Calculated properties

Q: What does G0W0@r2SCAN give for intermetallic Ti₄Re₃Ni (No. 229) (start: r²SCAN)?
A: The τ_e at 2 eV (G₀W₀) is 11.6 fs, the G0W0 electron inelastic mean free path at 2 eV is 4.6 nm, the G0W0 quasiparticle lifetime of holes 2 eV below the Fermi level is 5.0 fs, the inelastic scattering length of holes at 2 eV in the G0W0 approximation is 1.2 nm and the G0W0 electron inelastic mean free path at 5 eV is 0.8 nm.

Q: What does HSE06+D3 give for InGaP2S8 (P222) (remark: with a line 87% as strong at 420 cm⁻¹)?
A: The HSE06 frequency of the most intense Raman mode in the 150–450 cm⁻¹ range is 156 cm-1.

Task: estimate the r2SCAN+rVV10 result for NaBeSb (sodium beryllium antimonide) (No. 194).
Answer: r2SCAN-BTE phonon thermal conductivity at room temperature, maximised over all directions 10.60 W m⁻¹ K⁻¹

Q: What does r2SCAN meta-GGA give for PbAu₃O₆ (lead gold oxide) (No. 148)?
A: The B_0 is 100 GPa.

Q: What does r2SCAN+rVV10 give for Li₂CeP₂ (lithium cerium phosphide) (No. 164)?
A: The ΔE_f is -1.13 eV/atom.

Task: estimate the Boltzmann equation in r2SCAN+U, with Mn's mass set to 183.8 result for MnWO4 (P2/c) (temperature: 300, mass of: Mn, mass: 183.8).
Answer: average phonon linewidth-to-frequency ratio at room temperature from the r2SCAN+U Boltzmann transport equation with the mass of one element modified 1.76 %, fraction of κ_L due to wave-like tunneling at room temperature from the r2SCAN+U Boltzmann transport equation with one element's atomic mass altered 4.65 %, four-phonon scattering fraction for heat-carrying phonons at room temperature (BTE, r2SCAN+U, one element's mass changed) 6.8 % and Λ_50 at room temperature (phonon BTE, r2SCAN+U, mass of one element changed) 16.5 nm

Task: estimate the r2SCAN meta-GGA result for intermetallic Ti₂ReRh (No. 225).
Answer: cell volume per atom 14.8 Å³/atom

Q: What does Meep, on r2SCAN give for Fe₈Co₂Si (iron cobalt silicide) (No. 12) (gap: HSE06, wavelength: 193, period: 100, width: 30, height: 150)?
A: The wire-grid polarizer extinction ratio at 193 nm is 15.4 dB and the transmission of the wire grid at 193 nm is 26 %.

Task: estimate the HSE06 hybrid DFT result for Mg4GeSi (R-3m).
Answer: κ_lat (a axis, 300 K, HSE06 BTE) 6.80 W m⁻¹ K⁻¹, κ_lat along the b axis at room temperature from the phonon Boltzmann equation in HSE06 6.80 W m⁻¹ K⁻¹, c-axis lattice thermal conductivity at room temperature from the Boltzmann transport equation with HSE06 6.08 W m⁻¹ K⁻¹, mean free path above which phonons carry half of the heat at room temperature (Boltzmann transport, HSE06) 24.3 nm, average lattice thermal conductivity without isotope scattering at room temperature from the Boltzmann transport equation using HSE06 6.85 W m⁻¹ K⁻¹ and relative contribution of four-phonon processes to the scattering of heat-carrying modes at room temperature, from the Boltzmann transport equation with HSE06 5.5 %

Q: What does r2SCAN meta-GGA give for the (112̄0) surface plane of Co₄Ga₃Ge (cobalt gallium germanide) (No. 146)?
A: The γ_surf is 1.72 J/m2.

Q: What does r2SCAN meta-GGA give for BaZn3Al2 (P6/mmm)?
A: The theoretical band gap is 0.00 eV.

Task: estimate the r2SCAN, from the Fermi surface result for Sr₄Cd₂N (strontium cadmium nitride) (No. 141).
Answer: average Drude plasma frequency 1.44 eV

Task: estimate the AMSET without the carriers' screening of phonons (r2SCAN's bands fitted to HSE06's, with spin-orbit coupling) result for intermetallic BaCaSn (No. 62).
Answer: relative contribution of polar optical phonons to hole scattering in the pure crystal at 900 K 90 %, thermoelectric power factor (PF) anisotropy ratio, best/worst axis, with hole doping optimized for the best axis (AMSET, T = 900 K) 5.9, maximum p-type power factor along the best axis at 900 K from AMSET 10.7 μW/(cm K²), σ (p = 10¹⁹ cm⁻³, 900 K, AMSET) 10 S/cm and hole mobility at p = 10¹⁹ cm⁻³ and 900 K (AMSET) 4 cm² V⁻¹ s⁻¹

Task: estimate the Boltzmann equation in r2SCAN, with N's mass set to 28 result for ThZnAsN (No. 129) (temperature: 300, grain: 20, mass of: N, mass: 28.0).
Answer: κ_l,avg (T = 300 K, grain size 20 nm, BTE/r2SCAN, mass of one species altered) 3.16 W m⁻¹ K⁻¹

Task: estimate the r2SCAN meta-GGA result for BaIn₂O₄ (barium indium oxide) (No. 14).
Answer: B_0 125 GPa

Task: estimate the r2SCAN meta-GGA result for TlAg6F12 (R-3).
Answer: maximum local moment m_max 0.32 Bohr magnetons, volume magnetization μ_0M 0.12 T and FM stabilisation energy against the most favourable competing order 3 meV per magnetic atom

Task: estimate the r2SCAN meta-GGA result for sulvanite copper niobium sulfide.
Answer: ΔE_f -0.72 eV/atom

Task: estimate the r2SCAN meta-GGA result for the (112̄3) surface plane of intermetallic Mg₂Pd₃In (No. 166).
Answer: electron work function 4.00 eV

Q: What does a model fitted to full electron-phonon transport (PBEsol, on bands fitted to HSE06's) give for CuMg2AlSe4 (I-4) (carriers: electrons)?
A: The peak directionally averaged thermoelectric power factor for electrons, predicted by a model fit to full matrix elements is 5.5 μW/(cm K²).

Task: estimate the r2SCAN meta-GGA result for Ca₂Tl₂N (calcium thallium nitride) (No. 164).
Answer: electrical resistivity due to phonon scattering at room temperature in the direction of highest conductivity, calculated with r²SCAN 51.68 micro-ohm cm

Q: What does DFT (PBEsol) give for intermetallic LaSnBi (No. 63)?
A: The B_0 is 57 GPa.

Task: estimate the r2SCAN meta-GGA result for the (11-1) surface of NaLaScSbO6 (Pc).
Answer: γ_surf 1.26 J/m2

Task: estimate the r2SCAN meta-GGA result for Ti₆VO₁₂ (titanium vanadium oxide) (No. 148).
Answer: B_0 198 GPa

Task: estimate the r2SCAN meta-GGA result for the (011̄5) surface plane of 9R elemental lithium.
Answer: γ_surf 0.49 J/m2